With ωB97M-V//ωB97X-D3(BJ), we obtain for the gas-phase dissociation IrCp(CO)(CNMe)⁻ → IrCp(CNMe)⁻ + CO (CNMe: methyl isocyanide) (remark: not checked against measurements; the ion is at best metastable; a dipole-bound anion wouldn't show in this basis) a dissociation energy at 0 K of 1.37 eV.

Calculations on CH2ClI⁻(g, loosely bound complex) → CHClI(g) + H⁻(g) with ωB97M-V//ωB97X-D3(BJ) (remark: not checked against measurements) yield a dissociation energy at 0 K of 4.49 eV.